Sr2PbGeO4 [Pmm2] was studied in PBEsol (remark: doubtful: the cell and its end members may not have kept one structure), where its E_mix (ref. SrGeO2 and SrPbO2, both Pmmn) equals 0.143 meV per atom.